DFT results

We ran DFT-r2SCAN on the (211) face of B2 MnHg and found that its WF is 4.22 eV.
When the (31-2) face of Y$_3$Ti$_2$N$_4$ in C2/m, monoclinic is calculated with DFT-r2SCAN, the WF is 2.64 eV.